First-principles data

hexagonal La2O3 [P-3m1], complex of Y on the La site and the H interstitial, charge +1, atom: Y with 6 O at 2.17 to 2.55 Å and 1 H at 2.42 Å, part of the defect | r2SCAN | net Bader charge on Y in the ground state 2.17 e
reaction Al(CH3CH(CH2)CH3)3* → Al(CH3CH(CH2)CH3)2* + CH3CH(CH2)CH3* on Al-terminated θ-CuAl2(001) precovered with 5.5 I per nm², slab cell with a surface area of 1.83 nm² | harmonic transition-state theory on r2SCAN+rVV10//rev-vdW-DF2 (remark: the same calculation in rev-vdW-DF2 missed its lab check on clean surfaces' barriers; it may split as it lands; the surface itself rearranges; the layer rearranges into a higher form than its reference, and a lower one may exist; the search may have missed a lower arrangement of the layer; only an estimate, as no saddle converged; may be too fast, as any rise to the separated fragments isn't counted) | log10(k1/s⁻¹), forward step, T = 200 °C 0.7 | log10(k1/s⁻¹), forward step, T = 300 °C 2.5 | log10(k1/s⁻¹), forward step, T = 400 °C 3.8
V_O with added S near the a-La2O3/a-SiO2 interface, a-La2O3 side of interface 1, d = 0.5 Å | HISS (remark: one site in one model; includes a wider rearrangement of the stack; its depth differs with its charge; not checked against measurements) | Eb(S) at EF = EC of a-La2O3 (vs. free S atom, Eb > 0 means bound) 6.55 eV
bare GaN(10-10), C atom (in CH3; bonded to 3 H, and to Ga of the surface) of reacted AlMe2(OiPr) (split into C4H10AlO (on Ga and N) and CH3 (on Ga)), coverage 1.01 per nm² | r2SCAN+rVV10 (remark: other products may be lower) | d_C-H 1.09 angstrom | C(adsorbate)-Ga(surface) bond distance 1.97 angstrom | z − z(top heavy atom of the adsorbate-free surface) 2.0 angstrom
amorphous hydrogenated silicon-rich nitride (SiN:H) with 13 atomic percent hydrogen (simulation cell Si52N56H16), reaction Si-Si + H2 → Si-H + H-Si of one molecule with one Si-Si bond, Si–Si scission at a site chosen as representative, 2.37 Å bond, target Si bound to 1 H, 2 N and 1 Si, leaving-group Si to 2 N and 2 Si at 105°, 115° and 124° to the cleaved bond | r2SCAN on r2SCAN+rVV10 geometries (remark: the same calculation in r2SCAN+rVV10 missed its lab check on reaction energies; the glass is a bond-switching model) | ΔrE relative to the infinitely separated molecule and glass, negative if exoergic -0.20 eV
HfZrO4 [Pc], Al on Zr's site next to Y on Zr's site, polar orthorhombic phase, Hf and Zr in alternate (001) planes, charge -1, spin 1/2, about C1 symmetry, nucleus: O with 1 Hf at 2.05 Å, 1 Zr at 2.12 Å and 1 Y at 2.14 Å, 2.93 Å from the atom with the most spin | PBEsol on HSE06 geometries (remark: this charge is never the stable one) | Fermi contact hyperfine coupling a_iso of ¹⁷O -2.93 MHz | electron–nuclear dipolar coupling constant T for ¹⁷O (A∥ = A_iso + 2T) -5.83 MHz | nuclear quadrupole coupling constant of ¹⁷O 1.49 MHz | spin-up minus spin-down electron count in the atom's Voronoi cell 0.036 electrons
monoclinic HfO2 [P21/c], W on Hf's site next to a vacancy of O, charge +1, spin 1/2, on the O site with 4 Hf at a mean 2.20 Å, about C1 symmetry, nucleus: W with 6 O at 1.94 to 2.21 Å, part of the defect and with the most spin | DD-PBE0 on HSE06 geometries | spin-up minus spin-down electron count in the atom's Voronoi cell 0.838 electrons
amorphous Ga-Zn mixed oxide with a molar Ga-to-Zn ratio of 2:1, O atom (bonded to 3 Ga; 3.80 Å from the defect) at interstitial H (charge +1; as a hydroxyl; nearest metals Ga at 2.2 Å, Ga at 2.4 Å, Ga at 2.6 Å, Ga at 3.1 Å and Zn at 3.3 Å) | r2SCAN (remark: not checked against measurements; a learned potential made the glass; without the cell's charged background, about 0.2 eV higher per unit of positive charge; with the core hole its sign may differ) | initial-state ΔBE(O 1s) vs. the O mean in the defect-free film 0.26 eV | O 1s binding energy shift without final-state effects, relative to the same atom in the absence of the defect -0.04 eV
amorphous In-Ga-Zn oxide (In:Ga:Zn = 3:1:1), In atom (bonded to 6 O; 3.57 Å from the defect) at an O vacancy (charge 0; the missing O was bonded to 1 In and 2 Ga; nearest metals In at 1.4 Å, Ga at 1.8 Å, Ga at 2.3 Å, In at 3.5 Å and In at 3.5 Å) | LAK on r2SCAN geometries (remark: such values missed their lab check, which had only other elements; a learned potential made the glass; it may ionize in a larger cell) | indium-115 quadrupolar coupling C_Q 168 MHz
reaction Ti(NH2)CpCl3* → Ti(HCl)Cp(NH)Cl2* on N/Ti-terminated TiN(100) | harmonic transition-state theory on r2SCAN+rVV10//rev-vdW-DF2 (remark: the same calculation in rev-vdW-DF2 missed its lab check on barriers; a bond is so stretched that an adsorbate may be little more than its pieces; no saddle, and the path may rise further) | log10 kr (s⁻¹) for the reverse reaction at 300 °C 6.4
reaction Mo(CH2CHCH2)Cp(CO)2* + O* → Mo(CH2CHCH2)(CO)2* + cyclo[CH(O)CHCHCHCH]* on Mo(321) | optB88-vdW//rev-vdW-DF2 (remark: the same calculation in rev-vdW-DF2 missed its lab check; an adsorbate's ring lies on the surface, and has nearly left its metal; the barrier may be far too high, as the path may not begin at the reactant's lowest pose; only an estimate, as no saddle converged) | barrier height from the separately adsorbed reactants 2.43 eV
a-InGaZnO4, O atom (bonded to 2 In, 1 Ga and 1 Zn; 2.82 Å from the defect) at an O vacancy holding one H (charge -1; as H on metal; the missing O was bonded to 1 In, 1 Ga and 1 Zn; nearest metals Zn at 1.7 Å, In at 1.9 Å, Ga at 2.3 Å, Ga at 2.6 Å and Ga at 3.1 Å) | r2SCAN (remark: not checked against measurements; a learned potential made the glass; it may ionize in a larger cell; metals trap two of the electrons, and in HSE06 such forms are almost never as stable as charge +1; without the cell's charged background, about 0.2 eV higher per unit of positive charge; with the core hole its sign may differ) | initial-state ΔBE(O 1s) vs. the O mean in the defect-free film -0.21 eV | O 1s binding energy shift without final-state effects, relative to the same atom in the absence of the defect 0.10 eV